Simulation summary

[r2SCAN] BaGaAlO4 in C2: wavenumber of the most intense infrared band = 735 1/cm, infrared intensity IIR of the strongest IR-active phonon = 478 km/mol, total integrated IR intensity = 4129 km/mol, maximum polar-mode LO frequency ωLO = 893 1/cm